Simulation summary

At the r²SCAN+rVV10//rev-vdW-DF2 level, Al(CH2CHCH2)Cl2* dissociation to AlCl2* + CH2CHCH2* on NiAl(100)-Al (remark: this method puts whole depositions too far uphill) shows a reaction energy E_rxn, non-interacting separate adsorbates of -0.20 eV.
According to HSE06, the V_Al–S_N pair in w-aluminium nitride (total spin moment of 2 μB in the 0 charge state and 1 μB in the -1 charge state, with a metastable structure in the -1 charge state) (remark: such energies were too low in their lab check) has a vertical PL energy, conduction band electron captured by the defect at q = 0 of 2.81 eV, an E_abs for electron photoemission to the conduction band from q = -1 (vertical) of 4.31 eV, an E_em for hole capture at q = -1 (vertical, if radiative) of 1.28 eV and a vertical valence-band-to-defect transition energy, initial charge 0 of 2.79 eV.
At the r²SCAN ΔSCF level, an O atom (of a hydroxyl; neighbours Zn at 2.00 Å (which has 4 O), Zn at 2.06 Å (4 O), Zn at 2.11 Å (4 O); H at 0.987 Å; 0.99 Å from the defect) at interstitial H (charge +1; as a hydroxyl; nearest metals Zn at 2.4 Å, Zn at 2.4 Å, Zn at 2.7 Å, In at 2.8 Å and Ga at 2.9 Å) in a-InGaZnO4 (low density, 5.24 g/cc) (remark: a learned potential made the glass; includes a lasting rearrangement of the glass; without the cell's charged background, about 0.2 eV higher per unit of positive charge) shows an O 1s XPS binding energy shift vs. the mean over O atoms in the defect-free film of 0.90 eV.
According to HISS, Ge on Si's site near the interface of SiO2 on Si0.75Ge0.25(001) strained to Si (3.3 Å into the amorphous SiO2 from interface 2, at a site bonded to 4 O) (remark: one site in one model; shallow levels aren't counted) has a stable charge from the valence band maximum to the conduction band minimum of Si0.75Ge0.25 of 0.00 e.
At the RPBE on rescaled r²SCAN geometries level, Cl trapped at a vacancy of V in VN (P-6m2) (remark: not checked against measurements; the lowest interstitial has a host atom off its site, which may take a high barrier to reach; in the undisturbed crystal it would dissolve less, bind to vacancies much more strongly and perhaps move faster; the small cell strains the interstitial, raising its energy) shows a log₁₀(N_vac/N_host) for a trapped Cl fraction of 0.5 at T = 100 °C of -45.4, a log₁₀(N_vac/N_host) for a trapped Cl fraction of 0.5 at T = 400 °C of -25.5 and a log₁₀(N_vac/N_host) for a trapped Cl fraction of 0.5 at T = 800 °C of -16.3.
At the optB88-vdW on rev-vdW-DF2 geometries level, an ordered monolayer of the amine C10H6F17N (R-NH2 → RNH2*, R = 1H,1H,2H,2H-perfluorodecyl) on bare Cu(110) surface (surface density 2.79 molecules per nm², 1 in each cell) (remark: not checked against measurements; a thicker slab binds a little more weakly) shows an average reaction energy per adsorbate (uncoated surface and gas as reference, negative = favourable) of -2.04 eV.
At the rev-vdW-DF2 level, a TaBr adsorbate on Al-terminated Al3Ta(110) bearing 9.3 C atoms nm⁻² (1.4 nm² of surface per periodic cell) (remark: the surface itself rearranges; an adsorbed state may be short-lived; the layer has a lower arrangement that the search missed; the search may have missed a lower arrangement of the layer; may include a further rebuilding of the surface) shows a net adsorbate charge (Bader partitioning of the electron density) of 1.18 e and a highest harmonic wavenumber of the adsorbate of 248 cm^-1.
At the DD-PBE0 on HSE06 geometries level, Mn on Si's site in zinc-blende SiGe (F-43m) (an ordered alloy, charge 0, spin 3/2, about C3v symmetry, nucleus: Mn with 4 Ge at 2.45 to 2.51 Å, part of the defect and with the most spin) (remark: may be spin-contaminated; sensitive to the k-mesh) shows a local spin population from Voronoi analysis of 3.971 electrons.
At the HSE06 level, a Ga atom (bonded to 1 O at 1.91 Å and 3 N at 1.93 to 1.94 Å; bonded to the added O; 1.7 Å into the GaN from the interface at the N face (000-1) of GaN) at an N dangling bond (backed by three Ga) with O in place of the N (charge 0; 1.2 Å into the GaN from the interface at the N face (000-1) of GaN) in a stack of Al2O3/GaN(0001) (remark: one small model of the interface; the glass has partly ordered) shows a ground-state intrinsic atomic orbital (IAO) charge on the gallium atom of 0.93 e.
According to RPBE ΔSCF on r²SCAN+rVV10 geometries, a surface Pt atom (bonded to 9 Pt, and to O of the adsorbate; 0.1 Å above the adsorbate-free surface's top heavy atom; one of 3 alike) beside adsorbed atomic O on clean Pt(111) surface (adsorption density 0.94 nm⁻²) has a Pt 4f7/2 binding energy (referenced to the Fermi level, calibrated to one measured line) of 71.21 eV and a Pt 4f7/2 binding energy shift relative to the substrate peak of 0.15 eV.
According to r²SCAN, a Zn atom (with a share of the trapped electrons; neighbours O at 1.98, 2.00 and 2.18 Å; nearest metal Zn at 2.46 Å; 1.67 Å from the defect) at an O vacancy (charge 0; the missing O was bonded to 4 Zn; nearest metals Zn at 1.7 Å, Zn at 1.7 Å, Zn at 1.8 Å, Zn at 2.4 Å and Zn at 3.2 Å) in amorphous In-Zn mixed oxide with a molar In-to-Zn ratio of 1:5 (remark: a learned potential made the glass) has a change in s-orbital occupation in the atomic sphere relative to the same atom in the defect-free structure of 0.05.
According to PBEsol on HSE06 geometries, Cl_Si in elemental silicon-I (charge 0, spin 1/2, about C1 symmetry, nucleus: Si with 4 Si at 2.35 to 2.36 Å, 3.63 Å from the atom with the most spin) (remark: may be spin-contaminated; the isotropic part lacks core polarization) has an isotropic part of the ²⁹Si hyperfine tensor of -24.4 MHz and an anisotropic ²⁹Si hyperfine constant b (A∥ = a + 2b) of -2.08 MHz.
At the r²SCAN+rVV10 level, Hf0.5Zr0.5O2:Ce (Pca2₁, Ce on 6.25% of cation sites) (Hf15Zr15Ce2O64 SQS (one configuration), (001) film strained biaxially by +3%, collective polarization reversal, o-t-o path) (remark: the tetragonal structure is no minimum here, so the path may pass by others) shows an average volume per cation in the transition-state structure of 35.66 Å^3 and a calculated band gap (at the transition state) of 2.35 eV.
At the RPBE at r²SCAN's lattice level, the N_O–N_O pair in hexagonal lanthanum sesquioxide (charge +4, 4-fold O site, Ci symmetry slightly distorted from C_2h) shows a N-N bond distance at the defect site of 1.128 Å.
At the optB88-vdW//rev-vdW-DF2 level, CO2* dissociation to CO* + O* over Si-terminated HfSi(210) (lattice constants b < c < a) (remark: not checked against measurements) shows a reaction energy E_rxn, non-interacting separate adsorbates of -1.11 eV.
At the harmonic transition-state theory on RPBE//rev-vdW-DF2 level, the reaction MoO2Br2* + SiCl3* → MoO2Br* + SiBrCl3* on Mo/Si-terminated tetragonal MoSi2(110) shows a log10 k_fwd (s⁻¹ per site, unit coverages) at 200 °C of 4.7, a log10 k_fwd (s⁻¹ per site, unit coverages) at 300 °C of 6.2, a log10 k_fwd (s⁻¹ per site, unit coverages) at 400 °C of 7.2 and a log10 of the backward rate constant in site⁻¹ s⁻¹ at 300 °C and unit coverages of 9.0.